Computed values

Hf3ZrBi2P2 (P3m1) by WC (remark: doubtful: it includes the strain energy of another functional's geometry) -> formation enthalpy -0.94 eV atom⁻¹
monoclinic Pt4SSe4Te3 (Pm), ultrathin sheet, 1 monolayer by BEEF-vdW -> formation enthalpy -0.29 eV atom⁻¹
orthorhombic Ru5Ir6Co (Immm) by r2SCAN+rVV10 (remark: doubtful: it includes the strain energy of another functional's geometry) -> formation enthalpy 0.00 eV atom⁻¹
tetragonal TiNbGe (P4/nmm) by vdW-DF3-opt2 (remark: doubtful: it includes the strain energy of another functional's geometry) -> formation enthalpy -0.53 eV atom⁻¹
Y5AgS4 (C2/m) by r2SCAN -> formation enthalpy -1.86 eV atom⁻¹
trigonal AlGaSi2O6 (P31m) by RPA@r2SCAN -> formation enthalpy -2.70 eV atom⁻¹
Cu2P (Fm-3m) by PBEsol -> formation enthalpy -0.11 eV atom⁻¹
monoclinic Hf3ZrC2N2 (C2/m) by HSE06 (remark: doubtful: it includes the strain energy of another functional's geometry) -> formation enthalpy -1.49 eV atom⁻¹